{"formula": "Ti4VFe5", "sg": "P4/mmm", "xc": "PET-OMat-S (machine-learned potential)", "lowest ω_opt(Γ) (< 0 if imaginary) [cm-1]": 74.08}